Task: estimate the PBE0 result for Sc2YInO6 (R3).
Answer: computed widest gap near the Fermi level 6.325 eV and computed gap between filled and empty levels 6.325 eV

Experimentally, undoped Si3N4 (amorphous) has a band gap of 5.0 eV (298 K).
Task: estimate the PBE result for carbon substituting for nitrogen (C_N) in willemite-II trisilicon tetranitride (site fraction 1/16).
Answer: computed widest gap near the Fermi level 2.394 eV and computed gap between filled and empty levels 0.878 eV

Task: estimate the mBJ result for antiperovskite Na3OCl.
Answer: computed widest gap near the Fermi level 4.971 eV and computed gap between filled and empty levels 4.971 eV

Task: estimate the HSE06@PBE result for Sn2GeSiO8 (Pmmm).
Answer: computed widest gap near the Fermi level 2.902 eV and computed gap between filled and empty levels 2.902 eV

Q: What does rSCAN give for an isolated sheet of Al2SeS?
A: The computed widest gap near the Fermi level is 2.397 eV and the computed gap between filled and empty levels is 2.397 eV.

Q: What does r²SCAN give for selenium substituting for antimony (Se_Sb) in Ga2Al2SbAs3 (P-4m2) (site fraction 1/4)?
A: The computed widest gap near the Fermi level is 1.022 eV and the computed gap between filled and empty levels is 0.000 eV.

Q: What does HSEsol give for a neutral O vacancy (3-fold site) in Hf2ZrTiO8 (I-42m) (24-atom cell)?
A: The computed widest gap near the Fermi level is 2.971 eV and the computed gap between filled and empty levels is 1.381 eV.

Q: What does PBE0 give for the neutral tellurium vacancy (V_Te) (site 2 of 7) in Bi2Sb4Se2Te7 (P1) (30-atom simulation cell)?
A: The computed widest gap near the Fermi level is 1.212 eV and the computed gap between filled and empty levels is 1.212 eV.

Task: estimate the mBJ result for the neutral tellurium vacancy (V_Te) in PbSnSTe (R3m) (28-atom simulation cell).
Answer: computed widest gap near the Fermi level 0.542 eV and computed gap between filled and empty levels 0.000 eV

Task: estimate the r²SCAN result for tellurium substituting for antimony (Te_Sb) (site 1 of 7) in Ga4Al3Sb7 (Cm) (site fraction 1/21).
Answer: computed widest gap near the Fermi level 0.890 eV and computed gap between filled and empty levels 0.000 eV

Task: estimate the HSE06@PBE result for Zn2SSe (P-4m2) (biaxially strained by -0.8% in the (001) plane).
Answer: computed widest gap near the Fermi level 2.738 eV and computed gap between filled and empty levels 2.738 eV

As measured, undoped Al2O3 (θ, C2/m) has a band gap of 7.4 eV.
Task: estimate the HSE06@PBE result for zirconium substituting for aluminum (Zr_Al) (4-fold site) in θ-aluminum(III) oxide (site fraction 1/12).
Answer: computed widest gap near the Fermi level 4.423 eV, computed gap between filled and empty levels 1.439 eV, net spin moment of the cell 1 μB and largest spin moment on one atom 0.504 μB